DFT results

Calculations on WAsSe (R-3m, no. 166) with DFT (r2SCAN) yield an electronic permittivity of 14.93, a lowest optical vibration of 41 cm⁻¹, a highest vibration at Γ, with the longitudinal shift of 351 cm⁻¹, a largest principal refractive index of 4.30 and a mean Born charge of W of -1.96 e.
With DFT (r2SCAN), we obtain for BeN3Cl (Pnma, no. 62) an electronic permittivity of 2.79.
With DFT (r2SCAN), we obtain for PbTeO3 (P21/c, no. 14) an electronic permittivity of 4.54, a lowest optical vibration at Γ of 31 cm⁻¹, a highest vibration at Γ, with the longitudinal shift of 745 cm⁻¹ and a least principal static permittivity of 12.23.
With DFT (r2SCAN), we obtain for calcite-type GaBO3 (R-3c, no. 167) an electronic permittivity of 3.46, a lowest optical vibration at Γ of 223 cm⁻¹, a highest vibration at Γ, with the longitudinal shift of 1421 cm⁻¹ and a mean frequency of the polar vibrations of 296 cm⁻¹.
Calculations on Bi2YO4Cl (P4/mmm, no. 123) with DFT (r2SCAN) yield an electronic permittivity of 5.07, a lowest optical vibration at Γ of 57 cm⁻¹ and a highest vibration at Γ, with the longitudinal shift of 554 cm⁻¹.
Calculations on TiVN3 (Cc) with DFT (r2SCAN) yield an electronic permittivity of 8.39, a lowest optical vibration at Γ of 148 cm⁻¹ and a highest vibration at Γ, with the longitudinal shift of 1037 cm⁻¹.
With DFT (r2SCAN), we obtain for VScO4 (P-43m, no. 215) an electronic permittivity of 4.46, a lowest optical vibration of 194 cm⁻¹, a highest vibration at Γ, with the longitudinal shift of 997 cm⁻¹ and a width of negative permittivity between 770 and 1250 cm⁻¹ of 227 cm⁻¹.
With DFT (r2SCAN), we obtain for TlCa2AsTe4 (Cm) an electronic permittivity of 13.52, a lowest optical vibration at Γ of 41 cm⁻¹ and a highest vibration at Γ, with the longitudinal shift of 198 cm⁻¹.
Calculations on beta-TiLi2O3 (C2/c, no. 15) with hybrid DFT (HSE06) yield an electronic permittivity of 4.06, a lowest optical vibration at Γ of 74 cm⁻¹ and a highest vibration at Γ, with the longitudinal shift of 793 cm⁻¹.
With DFT (r2SCAN), we obtain for YO4I (Pca21, no. 29) an electronic permittivity of 4.23, a lowest optical vibration at Γ of 55 cm⁻¹, a highest vibration at Γ, with the longitudinal shift of 801 cm⁻¹, a mean frequency of the polar vibrations of 113 cm⁻¹ and an ions' part of the static permittivity of 9.0.
Calculations on Be4KAs3 (P4/mmm, no. 123) with DFT (r2SCAN) yield an electronic permittivity of 7.63, a lowest optical vibration at Γ of 85 cm⁻¹ and a highest vibration at Γ, with the longitudinal shift of 563 cm⁻¹.
With DFT-PBEsol, we obtain for Cs3PO4 (R3m) an electronic permittivity of 2.94, a lowest optical vibration at Γ of -14 cm⁻¹ and a highest vibration at Γ, with the longitudinal shift of 1018 cm⁻¹.